Calculated properties

crystal  case  functional  remark  result
amorphous Ge26Sb13As5Se56  -  r2SCAN+rVV10  a learned potential made the glass  mean Born charge (As) 0.43 e; mean Born charge (Ge) 2.22 e; mean Born charge (Sb) 2.67 e; mean Born charge (Se) -1.72 e
O0.4545Hf0.1818Si0.1818N0.1818 glass  Si_O center  HSE06  this method failed its lab check in oxides; a learned potential made the glass  standard deviation over sites of the transition level above valence band (+2/-1) 0.19 eV
Zr0.75Al0.18Ta0.07O1.945 glass  -  r2SCAN with HSE06's shift  a learned potential made the glass  computed Tauc gap 5.054 eV; refractive index at 633 nm 2.141
amorphous N52Si48 at 2.539 g/cm³  -  r2SCAN+rVV10  a learned potential made the glass  harmonic heat capacity (500 K) 0.957 J/(g K); harmonic heat capacity (600 K) 1.02 J/(g K)
Ge0.46Te0.05Se0.49 glass  -  r2SCAN+rVV10  a learned potential made the glass; this method failed its lab check; its conductivities tend to be low  Allen-Feldman thermal conductivity (600 K) 0.190 W/(m K)
O0.6364La0.1818Hf0.1818 glass  Ta_Hf center, average over sites  HSE06  this method missed its lab check; a learned potential made the glass  vertical level above valence band (charge 0 to +1) 3.14 eV; vertical level below conduction band (charge 0 to +1) 2.19 eV; vertical level above valence band (charge -1 to 0) 3.06 eV; vertical level below conduction band (charge -1 to 0) 2.30 eV
glassy W0.78Ti0.22  -  r2SCAN  a learned potential made the glass; some cells are partly ordered; this method failed its lab check  total thermal conductivity (100 K) 2.08 W/(m K); total thermal conductivity (150 K) 2.96 W/(m K); total thermal conductivity (200 K) 3.82 W/(m K); total thermal conductivity (250 K) 4.67 W/(m K); total thermal conductivity (400 K) 7.24 W/(m K); total thermal conductivity (500 K) 9.00 W/(m K)
Mo0.57Zn0.19N0.24 glass  -  r2SCAN  a learned potential made the glass  harmonic heat capacity (100 K) 0.172 J/(g K); harmonic heat capacity (150 K) 0.229 J/(g K); harmonic heat capacity (200 K) 0.264 J/(g K); harmonic heat capacity (250 K) 0.288 J/(g K); harmonic heat capacity (300 K) 0.303 J/(g K); harmonic heat capacity (400 K) 0.322 J/(g K)
Zn0.79In0.21O1.1 glass  -  r2SCAN+rVV10  a learned potential made the glass  Cahill-Pohl minimum thermal conductivity at 300 K 0.92 W/(m K); Cahill-Pohl minimum thermal conductivity at high temperature 1.0 W/(m K); longitudinal speed of sound 5.08 km/s; transverse speed of sound 2.42 km/s
amorphous Si49Te51  -  r2SCAN+rVV10  a learned potential made the glass  harmonic heat capacity (100 K) 0.182 J/(g K); harmonic heat capacity (150 K) 0.225 J/(g K); harmonic heat capacity (200 K) 0.254 J/(g K); harmonic heat capacity (250 K) 0.272 J/(g K); harmonic heat capacity (300 K) 0.283 J/(g K); harmonic heat capacity (400 K) 0.296 J/(g K)
amorphous Fe30Co28Ni22Zr20  -  r2SCAN  a learned potential made the glass; this method failed its lab check  vibrational thermal conductivity at 300 K 0.79 W/(m K)
Si–C–H glass (19 at.% Si, 70 at.% C and 11 at.% H, ρ = 2.460 g/cm³)  -  r2SCAN+rVV10  a learned potential made the glass; this method failed its lab check; its conductivities tend to be low  Allen-Feldman thermal conductivity (600 K) 1.51 W/(m K)